Calculated properties

r2SCAN+rVV10 gives the chalcopyrite CaGeN2(001)/scheelite-type CaZnF4(001) interface, fit 2 a work of separation per unit area of 2.04 J/m^2, a shortest nearest-neighbor distance across the interface of 1.92 Å and an interface dipole of -0.983 eV.
r2SCAN+rVV10 gives F-43m ZnSe(100) on I41/a SrMoO4(001) a work of separation per unit area of 0.759 J/m^2, a shortest nearest-neighbor distance across the interface of 2.18 Å and an interface dipole of 1.07 eV.